## amorphous In-Ga-Zn-O (In:Ga:Zn = 3:1:1), Ga atom (bonded to 4 O at 1.80 to 1.92 Å), defect-free, quenched sample 7
HSE06 on r2SCAN geometries results
remark: such values missed their lab check; a learned potential made the glass
quadrupole interaction constant C_Q of the ⁷¹Ga nucleus: 25.0 MHz